Within SG4, Rb2TlCO3F in P2_1/m (remark: doubtful: the cell and its end members may not have kept one structure) is found to have a mixing enthalpy with respect to P63/m Tl3CO3F and P63/m Rb3CO3F of -16.38 meV atom⁻¹. Within DFT-HSE06, RbTl2CO3F in P2_1/m (remark: doubtful: the cell and its end members may not have kept one structure) is found to have a mixing enthalpy with respect to P63/m Tl3CO3F and P63/m Rb3CO3F of -12.95 meV atom⁻¹. Rb5TlC2O6F2 in Pm was studied in DFT-HSE06 (remark: doubtful: the cell and its end members may not have kept one structure), where its mixing enthalpy with respect to P63/m Tl3CO3F and P63/m Rb3CO3F equals -6.621 meV atom⁻¹.